Calculated properties

crystal & symmetry & case & functional & remark & result \\
\hline
In$_{4}$Ga$_{3}$P$_{3}$As$_{4}$ & R3m & under an applied pressure of 6 GPa & PBEsol & doubtful: the gap is so narrow that the bands may be inverted & electron band mass 0.05 m_e \\
CrZn3 & I4/mmm & - & PBEsol+DMFT & - & maximum long-time d-shell magnetic moment in the paramagnetic phase 3.302 Bohr magnetons; largest instantaneous d-shell moment m$_{inst}$ 3.545 Bohr magnetons \\